DFT results

* β-trisilicon tetranitride (0001) surface (P63/m), 5.9 Å thick: PBE0@PBE electron affinity 3.05 eV; vs expt.: Si3N4 (amorphous): electron affinity 2 eV